Computed values

Task: estimate the r2SCAN result for monoclinic AgScV2O7 (C2, monoclinic).
Answer: rms displacement along one axis at 298 K (Ag) 0.190 Å, rms displacement along one axis at 298 K (Sc) 0.080 Å, rms displacement along one axis at 298 K (V) 0.082 Å and rms displacement along one axis at 298 K (O) 0.116 Å